Calculated properties

strontium calcium zinc silicide SrCaZnSi$_3$ (Fmmm) by r2SCAN → states at the Fermi level 0.38 per eV per atom